First-principles data

Zn2AuInO4 (21-30) in P-6m2 / r²SCAN / surface energy: 1.09 J/m2
TiNbFe4Sn2 (210) in P4/mmm / r²SCAN / surface energy: 1.89 J/m2
BaI2 (331) in Fm-3m / r²SCAN / surface energy: 0.17 J/m2
Bi2Sb2Te3 in R-3m, (10-14) surface / r2SCAN+rVV10 / surface energy: 0.49 J/m2
Ca2TiVN4 (101) in P4mm / r²SCAN / surface energy: 1.15 J/m2
ScBe4C2N (10-1) in P21/m / r²SCAN / surface energy: 1.34 J/m2
Ba2AuBi in Fm-3m, (321) surface / r2SCAN+rVV10 / surface energy: 0.63 J/m2
AlCrO3 (01-12) in R-3 / r2SCAN+U / surface energy: 1.76 J/m2
Li4Pm2TlIn (110) in P4/mmm / r2SCAN+rVV10 / surface energy: 1.04 J/m2
Fe3Ge (0001) in P63/mmc / r²SCAN / surface energy: 1.74 J/m2
LiGaO2 in Pna21, (110) surface / r²SCAN (remark: may be polar) / surface energy: 1.57 J/m2
BaCl2 in P42/mnm, (100) surface / r2SCAN+rVV10 / surface energy: 0.07 J/m2